Computed values

r2SCAN with semicore states gives an O atom (bonded to 1 In, 1 Ga and 2 Zn at 1.95 to 2.25 Å) in amorphous InGaZnO4 quenched at 270 K/ps (defect-free, melt-quenched sample 5) (remark: such values missed their lab check; a learned potential made the glass) a quadrupole coupling C_Q of ¹⁷O of 1.88 MHz.